{"formula": "the reaction IrCl(CO)3* → Ir(CO)3* + Cl* on Ir(111) precovered with 3.9 C2H5 per nm²", "case": "1.03 nm² cell", "xc": "harmonic transition-state theory on rev-vdW-DF2", "remark": "this method missed its lab check on clean surfaces' barriers; the layer rearranges into a higher form than its reference, and a lower one may exist; an adsorbed state may be short-lived; it may split as it lands; the saddle has no imaginary mode on a rigid slab; may be too fast, as any rise to the separated fragments isn't counted", "log10(k_f/s⁻¹) at 200 °C": 9.0, "log10(k_f/s⁻¹) at 300 °C": 9.6, "log10(k_f/s⁻¹) at 400 °C": 10.0}
{"formula": "the reaction Ru(CH2CHCH2)2(cod)* → Ru(CH2CHCH2)2* + cod* on Ru(0001) precovered with 7.5 NH per nm²", "case": "1.59 nm² cell, cod: 1,5-cyclooctadiene", "xc": "harmonic transition-state theory on optB88-vdW//rev-vdW-DF2", "remark": "the same calculation in rev-vdW-DF2 missed its lab check on clean surfaces' barriers; the layer has a lower arrangement that the search missed; may be too fast, as any rise to the separated fragments isn't counted", "log10(k_f/s⁻¹) at 200 °C": -7.7, "log10(k_f/s⁻¹) at 300 °C": -3.5, "log10(k_f/s⁻¹) at 400 °C": -0.5, "log10 of the reactive sticking probability at 300 °C, assuming no blocking by the layer": -11.8}
{"formula": "*CHCHCCHO + *O → *CHCHCCO + *OH on Rh(100)", "xc": "harmonic transition-state theory on RPBE//rev-vdW-DF2", "200 °C forward rate constant per site at unit coverages, log10(k/s⁻¹)": -1.5, "300 °C forward rate constant per site at unit coverages, log10(k/s⁻¹)": 1.0, "400 °C forward rate constant per site at unit coverages, log10(k/s⁻¹)": 2.8, "base-10 logarithm of the per-site reverse rate constant in s⁻¹ at 300 °C and unit coverages": -1.5}
{"formula": "reaction Hf(N(CH3)2)CpN* → HfCpN* + N(CH3)2* on Hf/N-terminated HfN(100)", "xc": "harmonic transition-state theory on optB88-vdW//rev-vdW-DF2", "remark": "the same calculation in rev-vdW-DF2 missed its lab check on barriers", "log10(k_f/s⁻¹) at 200 °C": -1.1, "log10(k_f/s⁻¹) at 300 °C": 1.4, "log10(k_f/s⁻¹) at 400 °C": 3.1, "base-10 logarithm of the per-site reverse rate constant in s⁻¹ at 300 °C and unit coverages": 6.9}
{"formula": "reaction Ti(CH2)(CH3)Cp2* → Ti(CH3)Cp2* + CH2* on Si/Ti-terminated C54-TiSi2(131) (axes a < b < c)", "xc": "harmonic transition-state theory on r2SCAN+rVV10//rev-vdW-DF2", "remark": "the same calculation in rev-vdW-DF2 missed its lab check on barriers; an adsorbate's ring lies on the surface, and has nearly left its metal; a lower path, on which other bonds change too, may exist", "log10(k_f/s⁻¹) at 200 °C": 0.1, "log10(k_f/s⁻¹) at 300 °C": 2.2, "log10(k_f/s⁻¹) at 400 °C": 3.8, "base-10 logarithm of the per-site reverse rate constant in s⁻¹ at 300 °C and unit coverages": -8.0}
{"formula": "the reaction CH3C(CH)CH3* → CH3C(C)CH3* + H* on Si-terminated Mo5Si3(110)", "xc": "harmonic transition-state theory on optB88-vdW//rev-vdW-DF2", "remark": "the same calculation in rev-vdW-DF2 missed its lab check on barriers", "log10(k_f/s⁻¹) at 200 °C": 6.5, "log10(k_f/s⁻¹) at 300 °C": 7.8, "log10(k_f/s⁻¹) at 400 °C": 8.7, "base-10 logarithm of the per-site reverse rate constant in s⁻¹ at 300 °C and unit coverages": 4.2}
{"formula": "CHC* → C2* + H* on the Sc/Si-terminated ScSi(010) surface (lattice constants c < a < b)", "xc": "harmonic transition-state theory on optB88-vdW//rev-vdW-DF2", "remark": "the same calculation in rev-vdW-DF2 missed its lab check on barriers", "log10(k_f/s⁻¹) at 200 °C": 4.5, "log10(k_f/s⁻¹) at 300 °C": 6.0, "log10(k_f/s⁻¹) at 400 °C": 7.0, "base-10 logarithm of the per-site reverse rate constant in s⁻¹ at 300 °C and unit coverages": 3.7}
{"formula": "adsorbed-state dissociation Ti(CH3CH(CH3)O)* → Ti* + CH3CH(CH3)O* on Ti5Si3(0001) terminated by both Si and Ti", "xc": "harmonic transition-state theory on rev-vdW-DF2", "remark": "this method missed its lab check on barriers; the program warned about an electronic state", "log10(k_f/s⁻¹) at 200 °C": 5.2, "log10(k_f/s⁻¹) at 300 °C": 6.5, "log10(k_f/s⁻¹) at 400 °C": 7.4, "base-10 logarithm of the per-site reverse rate constant in s⁻¹ at 300 °C and unit coverages": 2.2}
{"formula": "step Al(C2H5)(ad) + H(ad) → Al(ad) + C2H6(ad) on the Al termination of NiAl(100)", "xc": "harmonic transition-state theory on RPBE//rev-vdW-DF2", "200 °C forward rate constant per site at unit coverages, log10(k/s⁻¹)": -7.0, "300 °C forward rate constant per site at unit coverages, log10(k/s⁻¹)": -3.5, "400 °C forward rate constant per site at unit coverages, log10(k/s⁻¹)": -1.1, "base-10 logarithm of the per-site reverse rate constant in s⁻¹ at 300 °C and unit coverages": -0.9}
{"formula": "SiHCl3* → SiCl3* + H* step on Si-terminated t-MoSi2(112) at a C6H6 precoverage of 1.8 nm⁻²", "case": "in-plane cell area 1.65 nm²", "xc": "harmonic transition-state theory on rev-vdW-DF2", "remark": "this method missed its lab check on clean surfaces' barriers; only an estimate, as no saddle converged; may be too fast, as any rise to the separated fragments isn't counted", "log10(k_f/s⁻¹) at 200 °C": 7.3, "log10(k_f/s⁻¹) at 300 °C": 8.1, "log10(k_f/s⁻¹) at 400 °C": 8.7}
{"formula": "the reaction PtF2* + H* → PtF* + HF* on Pt(111)", "xc": "harmonic transition-state theory on RPBE//rev-vdW-DF2", "remark": "the path may rise further; only an estimate, as no saddle converged", "200 °C forward rate constant per site at unit coverages, log10(k/s⁻¹)": 13.0, "300 °C forward rate constant per site at unit coverages, log10(k/s⁻¹)": 13.1, "400 °C forward rate constant per site at unit coverages, log10(k/s⁻¹)": 13.1, "base-10 logarithm of the per-site reverse rate constant in s⁻¹ at 300 °C and unit coverages": 2.0}
{"formula": "reaction Cu(Me-amd)* → Cu* + Me-amd* on Al/Cu-terminated η2-CuAl(001) (axes b < c < a)", "case": "Me-amd: N,N'-dimethylacetamidinate", "xc": "harmonic transition-state theory on optB88-vdW//rev-vdW-DF2", "remark": "the same calculation in rev-vdW-DF2 missed its lab check on barriers", "log10(k_f/s⁻¹) at 200 °C": 8.8, "log10(k_f/s⁻¹) at 300 °C": 9.5, "log10(k_f/s⁻¹) at 400 °C": 10.0, "base-10 logarithm of the per-site reverse rate constant in s⁻¹ at 300 °C and unit coverages": 5.8, "log₁₀ of the surface reaction probability per collision from the gas phase at 300 °C": 0.0}
{"formula": "reaction MoF6* + B* → MoF5* + BF* on Mo(321) precovered with 16.2 B per nm²", "case": "in-plane cell area 1.11 nm²", "xc": "harmonic transition-state theory on r2SCAN+rVV10//rev-vdW-DF2", "remark": "the same calculation in rev-vdW-DF2 missed its lab check on clean surfaces' barriers; the search may have missed a lower arrangement of the layer; may be too fast, as any rise to the separated fragments isn't counted", "200 °C forward rate constant per site at unit coverages, log10(k/s⁻¹)": -0.1, "300 °C forward rate constant per site at unit coverages, log10(k/s⁻¹)": 2.2, "400 °C forward rate constant per site at unit coverages, log10(k/s⁻¹)": 3.9}
{"formula": "SiF2I* → SiF2* + I* on Co/Si-terminated CoSi2(110)", "xc": "harmonic transition-state theory on r2SCAN+rVV10//rev-vdW-DF2", "remark": "the same calculation in rev-vdW-DF2 missed its lab check on barriers", "log10(k_f/s⁻¹) at 200 °C": 12.8, "log10(k_f/s⁻¹) at 300 °C": 12.8, "log10(k_f/s⁻¹) at 400 °C": 12.8, "base-10 logarithm of the per-site reverse rate constant in s⁻¹ at 300 °C and unit coverages": 11.8}
{"formula": "decomposition of Si3H8* to SiH3SiHSiH3* + H* on Ni/Si-terminated NiSi(111) preloaded with 1.9 (Cp)/nm²", "case": "in-plane cell area 1.54 nm²", "xc": "harmonic transition-state theory on optB88-vdW//rev-vdW-DF2", "remark": "the same calculation in rev-vdW-DF2 missed its lab check on clean surfaces' barriers; the saddle has no imaginary mode on a rigid slab; getting through the layer probably has a higher barrier", "log10(k_f/s⁻¹) at 200 °C": 9.6, "log10(k_f/s⁻¹) at 300 °C": 9.9, "log10(k_f/s⁻¹) at 400 °C": 10.2, "base-10 logarithm of the per-site reverse rate constant in s⁻¹ at 300 °C and unit coverages": -1.7, "log10 of the reactive sticking probability at 300 °C, assuming no blocking by the layer": -0.4}
{"formula": "NH2* + O* → NH* + OH* reaction on the θ phase of CuAl2, (101) surface, Al/Cu-terminated", "xc": "harmonic transition-state theory on r2SCAN+rVV10//rev-vdW-DF2", "remark": "the same calculation in rev-vdW-DF2 missed its lab check on barriers", "200 °C forward rate constant per site at unit coverages, log10(k/s⁻¹)": -3.1, "300 °C forward rate constant per site at unit coverages, log10(k/s⁻¹)": -0.4, "400 °C forward rate constant per site at unit coverages, log10(k/s⁻¹)": 1.5, "base-10 logarithm of the per-site reverse rate constant in s⁻¹ at 300 °C and unit coverages": 6.3}
{"formula": "reaction Ni(EtCp)2* + H* → Ni(EtCp)* + EtCpH* on Al-terminated Ni2Al3(10-11)", "case": "EtCpH: 1-ethylcyclopentadiene", "xc": "harmonic transition-state theory on RPBE//rev-vdW-DF2", "remark": "the path may rise further; only an estimate, as no saddle converged", "200 °C forward rate constant per site at unit coverages, log10(k/s⁻¹)": 0.5, "300 °C forward rate constant per site at unit coverages, log10(k/s⁻¹)": 2.6, "400 °C forward rate constant per site at unit coverages, log10(k/s⁻¹)": 4.1, "base-10 logarithm of the per-site reverse rate constant in s⁻¹ at 300 °C and unit coverages": -18.0}
{"formula": "reaction Ni(CH2CHCH2)(Cp)* → Ni(CH2CHCH)(Cp)* + H* on Si-terminated NiSi2(111) precovered with 7.8 Cl per nm²", "case": "in-plane cell area 1.15 nm²", "xc": "harmonic transition-state theory on r2SCAN+rVV10//rev-vdW-DF2", "remark": "the same calculation in rev-vdW-DF2 missed its lab check on clean surfaces' barriers; the surface itself rearranges; the layer rearranges into a higher form than its reference, and a lower one may exist; may be too fast, as any rise to the separated fragments isn't counted", "log10(k_f/s⁻¹) at 200 °C": -10.4, "log10(k_f/s⁻¹) at 300 °C": -6.5, "log10(k_f/s⁻¹) at 400 °C": -3.7, "log10 of the reactive sticking probability at 300 °C, assuming no blocking by the layer": -17.5}
{"formula": "Si2Cl6* → 2 SiCl3* over Co–Si-terminated CoSi(100) bearing 2.6 CH2CHCH2 per nm²", "case": "in-plane cell area 1.17 nm²", "xc": "harmonic transition-state theory on r2SCAN+rVV10//rev-vdW-DF2", "remark": "the same calculation in rev-vdW-DF2 missed its lab check on clean surfaces' barriers; it may split as it lands; the slab's lower magnetic state isn't used; may be too fast, as any rise to the separated fragments isn't counted", "log10(k_f/s⁻¹) at 200 °C": -4.5, "log10(k_f/s⁻¹) at 300 °C": -1.4, "log10(k_f/s⁻¹) at 400 °C": 0.7}
{"formula": "reaction Ru(dmbd)(CO)* → Ru(CO)* + dmbd* on Al/Ru-terminated RuAl(110)", "case": "dmbd: 2,3-dimethylbutadiene", "xc": "harmonic transition-state theory on optB88-vdW//rev-vdW-DF2", "remark": "the same calculation in rev-vdW-DF2 missed its lab check on barriers; close to its periodic image, so may depend on the cell's size", "log10(k_f/s⁻¹) at 200 °C": 2.9, "log10(k_f/s⁻¹) at 300 °C": 4.6, "log10(k_f/s⁻¹) at 400 °C": 5.8, "base-10 logarithm of the per-site reverse rate constant in s⁻¹ at 300 °C and unit coverages": 9.6}
{"formula": "reaction NiCp2* + O* → Ni(Cp)* + cyclo[CH(O)CHCHCHCH]* on Ni(111)", "xc": "harmonic transition-state theory on optB88-vdW//rev-vdW-DF2", "remark": "the same calculation in rev-vdW-DF2 missed its lab check on barriers; the program warned about an electronic state; the path may rise further; a lower path, on which other bonds change too, may exist; only an estimate, as no saddle converged", "200 °C forward rate constant per site at unit coverages, log10(k/s⁻¹)": 9.3, "300 °C forward rate constant per site at unit coverages, log10(k/s⁻¹)": 9.8, "400 °C forward rate constant per site at unit coverages, log10(k/s⁻¹)": 10.2, "base-10 logarithm of the per-site reverse rate constant in s⁻¹ at 300 °C and unit coverages": 4.4}
{"formula": "reaction RuCl2(CO)3* → RuCl2(CO)2* + CO* on Ru/Si-terminated CsCl-type RuSi(110) precovered with 5.1 Cl per nm²", "case": "in-plane cell area 0.97 nm²", "xc": "harmonic transition-state theory on r2SCAN+rVV10//rev-vdW-DF2", "remark": "the same calculation in rev-vdW-DF2 missed its lab check on clean surfaces' barriers; the surface itself rearranges; an adsorbed state may be short-lived; the saddle has no imaginary mode on a rigid slab; the layer rearranges into a higher form than its reference, and a lower one may exist; may be too fast, as any rise to the separated fragments isn't counted", "log10(k_f/s⁻¹) at 200 °C": 5.5, "log10(k_f/s⁻¹) at 300 °C": 6.7, "log10(k_f/s⁻¹) at 400 °C": 7.5}